Computed values

When neutral silver on the nickel site (AgNi) (site 3 of 3) in orthorhombic PtNi₆AgAl₈ [Cmmm, orthorhombic] (32-atom simulation cell) is calculated with HSE, the density of electronic states g(E) within roughly 0.4 eV on either side of the Fermi level is 0.255 states/eV per atom.
We ran r²SCAN on BeHg3Te4 [I-42m] and found that its lattice constant a is 6.350 Å and its cell length c is 12.59 Å.
When the neutral gold self-interstitial (Auᵢ) in tetragonal Ba₂Au₃Zn₄Ge [P4̄m2, tetragonal] (30-atom host supercell, chemical potentials taken from the elemental phases) is calculated with HSE (remark: doubtful: it includes the strain energy of another functional's geometry), the formation energy E_f is 1.1 eV.
We ran DFT-LDA on a gallium dopant on a silicon site (GaSi) (site 1 of 2) in trigonal Ti₂SiMoC₄ [P3m1, trigonal] (1 of 6 replaced) and found that its density of electronic states g(E) within roughly 0.4 eV on either side of the Fermi level is 0.392 states/eV per atom.
We ran M06-SX on cubic Ti₂Os₃RuSi₂ [Pn3̄m, cubic] and found that its calculated bandgap energy is 1.0 eV.
When the (112̄0) face of rhombohedral Ba₂PdAu₆Si [R3̄m, rhombohedral] (film thickness 9.9 Å) is calculated with GGA-PBEsol, the WF is 4.1 eV.
When tetragonal Rb₂TeBr₄I₂ [I4/m, tetragonal] is calculated with GGA-PBEsol, the elastic constant C13 is 8.84 GPa, the elastic constant C33 is 19.16 GPa, the elastic constant C44 is 4.80 GPa, the Poisson's ratio νH in the Hill approximation is 0.315, the polycrystalline longitudinal sound velocity is 1.967 km/s and the transverse wave speed cT in a polycrystalline solid is 1.022 km/s.
We ran r²SCAN on a (001) film of Fe2Pt (about 11 Å thick, with Co for the outermost Fe) and found that its WF is 4.7 eV.
We ran r²SCAN on rhombohedral CoNi₅Al₉ [R3, rhombohedral] and found that its density of electronic states g(E) within roughly 0.4 eV on either side of the Fermi level is 0.326 states/eV per atom and its enthalpy of mixing ΔH_mix from the P3̄m1 end members Co₂Al₃ and Ni₂Al₃ is -5.831 meV per atom.
We ran GGA-PBEsol on a rhenium dopant on a copper site (ReCu) in orthorhombic MgCu₂SiS₄ [Pmn2₁, orthorhombic] (1 of 8 replaced) (remark: doubtful: differences from other cells or methods may come from unequal k-meshes, smearings or other settings) and found that its maximum local spin moment is 0.755 μB.
When monoclinic SnSeO₅ [C2/c, monoclinic] is calculated with HSE, the ΔEf is -1.0 eV/atom.
We ran MS1 on Co substituting for Pd in PdZn7 [Fm-3m] (1 in 4) (remark: doubtful) and found that its density of electronic states g(E) within roughly 0.4 eV on either side of the Fermi level is 0.231 states/eV per atom.
When a bismuth dopant on a phosphorus site (BiP) in chalcopyrite MgGeP₂ (Bi doping level: 12.5%) is calculated with HSE, the calculated maximum gap around the Fermi energy is 1.685 eV and the calculated HOMO-LUMO energy gap ΔEHL is 1.685 eV. Measurements on undoped MgGeP2 (sphalerite, F-43m) find a band gap of 2.0 eV.
We ran GGA-PBEsol on a lithium dopant on a copper site (LiCu) (site 2 of 2) in orthorhombic BaCu₃O₄ [Cmmm, orthorhombic] (1 of 12 replaced) (remark: doubtful: the moment doesn't fit the electron count, so bands are partly filled on this k-mesh) and found that its density of electronic states g(E) within roughly 0.4 eV on either side of the Fermi level is 0.295 states/eV per atom, its spin polarization P close to the Fermi level is 8.86 %, its net spin magnetic moment per cell is 1.216 μB and its maximum local spin moment is 0.366 μB.
When the (112̄0) face of rhombohedral Ge₄C [R3̄m, rhombohedral] (film thickness 7.4 Å) is calculated with r²SCAN, the density of electronic states g(E) within roughly 0.2 eV on either side of the Fermi level is 0.325 states/eV per atom.
When a sheet of AlGeTe3 [P-31m] (1 layer) is calculated with rVV10, the harmonic average of the effective mass of holes over crystal directions is 0.233 m_0.
When GaAl4PAs4 [P1] is calculated with DFT-LDA, the calculated maximum gap around the Fermi energy is 1.457 eV and the calculated HOMO-LUMO energy gap ΔEHL is 1.457 eV.
We ran mBEEF on a vanadium dopant on a silicon site in cubic SiN₂ [Pa3̄, cubic] (1 of 16 replaced) and found that its substitution energy is 2.5 eV.
When neutral boron in an interstitial position (Bᵢ) in triclinic SiO₂ [P1, triclinic] (24-atom cell, Si-rich growth conditions) is calculated with r²SCAN, the formation energy E_f is 3.5 eV.
When a niobium dopant on a germanium site (NbGe) in rutile GeO₂ (1 of 16 replaced) is calculated with DFT-LDA, the net spin magnetic moment per cell is 0.925 μB and the maximum local spin moment is 0.712 μB.
We ran HSE12+SOC on KNaHg2Br6 [R-3] (remark: doubtful) and found that its harmonic average of the effective mass of holes over crystal directions is 1.335 m_0.
We ran HSE on a platinum dopant on a nickel site (PtNi) (12-fold site) in tetragonal Ni₄GeSi [P4mm, tetragonal] (1 of 16 replaced) and found that its density of electronic states g(E) within roughly 0.4 eV on either side of the Fermi level is 0.184 states/eV per atom.
We ran r²SCAN on the (100) face of tetragonal BaCuAlSi₂ [I4̄m2, tetragonal] (film thickness 4.3 Å) and found that its surface energy σ is 0.8 J/m^2.
When the (101) face of tetragonal CaCu₈As₄ [I4/m, tetragonal] (film thickness 3.6 Å) is calculated with HSE, the calculated bandgap energy is 0.0 eV.
We ran HSE on rhombohedral NaLuSe₂ [R3̄m, rhombohedral] and found that its lattice constant a is 4.060 Å, its cell length c is 20.88 Å, its crystal density is 5.949 g/cc, its average nearest-neighbor distance is 2.873 Å and its closest atom–atom distance is 2.824 Å.
When a selenium dopant on a nitrogen site (SeN) in tetragonal CaCo₂B₂N [I4/mmm, tetragonal] (1 of 5 replaced) is calculated with PBEsol+DMFT, the long-time d-shell moment in the paramagnet (maximum over sites) is 0.329 μB and the max. d-shell μ_inst is 1.428 μB.
We ran HSE03 on the (101̄1) face of rhombohedral MoPd₄ [R3̄m, rhombohedral] (film thickness 9.5 Å) and found that its WF is 4.7 eV.
We ran SG4 on tetragonal Sr₂AlBiO₆ [I4/m, tetragonal] and found that its calculated maximum gap around the Fermi energy is 2.412 eV and its calculated HOMO-LUMO energy gap ΔEHL is 0.933 eV.
We ran MS-B86bl on a bismuth dopant on an antimony site (BiSb) in cubic PdSbF₆ [Fm3̄m, cubic] (1 of 4 replaced) (remark: doubtful: it includes the strain energy of another functional's geometry) and found that its substitution energy is -0.6 eV.
When neutral aluminum on the ruthenium site (AlRu) (site 2 of 2) in tetragonal Ru₂CoAl₃ [P4/nmm, tetragonal] (24-atom host supercell, chemical potentials taken from the elemental phases) is calculated with r²SCAN, the formation energy E_f is 0.2 eV.
We ran r²SCAN+D4 on hexagonal CsRbLa₂O₄ [P6̄m2, hexagonal] and found that its ΔEf is -2.9 eV/atom.
When La substituting for Y in YTaN2 [P63/mmc] (1 in 8) is calculated with r²SCAN, the substitution energy is 1.6 eV.